{"compound": "Bi2ClLuO4", "space_group": "P4/mmm", "method": "MACE-MPA-0 (machine-learned potential)", "formation enthalpy [eV per atom]": -2.2}
{"compound": "Pb3Te4Zn", "space_group": "R3m", "method": "r2SCAN+rVV10", "remark": "doubtful: it includes the strain energy of another functional's geometry", "formation enthalpy [eV per atom]": -0.3}